Task: estimate the DFT (PBE) result for LiCd (Fd-3m) (lattice parameters set to LiAl values).
Answer: density of states within about 0.2 eV of the Fermi level 0.297 states/eV per atom and mean Fermi velocity 11.03 10⁵ m/s

Q: What does DFT (PBE) give for TaWS2Se2 (P-6m2) (ε_[11-20] = +0.8%, uniaxial)?
A: The density of states within about 0.2 eV of the Fermi level is 0.436 states/eV per atom.